First-principles data

Crystal  Space group  Theory  Result
HgC4N2H4Cl2  C2/m, monoclinic  r²SCAN+rVV10  largest phonon frequency in the Brillouin zone 3192 cm-1; average phonon frequency 912 cm-1; Debye temperature θ_D from the average phonon frequency 1750 K; widest phononic band gap 1555 cm-1; phonon zero-point energy E_ZP 169.6 meV atom⁻¹; c_V(298 K) 0.451 kJ/(kg K)
MoTbO4F  P2_1/c, monoclinic  r²SCAN  largest phonon frequency in the Brillouin zone 995 cm-1; highest zone-center longitudinal optical phonon frequency 995 cm-1; average phonon frequency 358 cm-1; Debye temperature θ_D from the average phonon frequency 686 K; widest phononic band gap 243 cm-1; phonon zero-point energy E_ZP 66.5 meV atom⁻¹
SrB2O4  Pbcn  r²SCAN  largest phonon frequency in the Brillouin zone 1587 cm-1; average phonon frequency 574 cm-1; Debye temperature θ_D from the average phonon frequency 1101 K; widest phononic band gap 74 cm-1; phonon zero-point energy E_ZP 106.7 meV atom⁻¹; c_V(298 K) 0.606 kJ/(kg K)
BiLaK2Te4  P2/m, monoclinic  r²SCAN+rVV10  largest phonon frequency in the Brillouin zone 162 cm-1; highest zone-center longitudinal optical phonon frequency 162 cm-1; average phonon frequency 91 cm-1; Debye temperature θ_D from the average phonon frequency 175 K; widest phononic band gap 0 cm-1; phonon zero-point energy E_ZP 17.0 meV atom⁻¹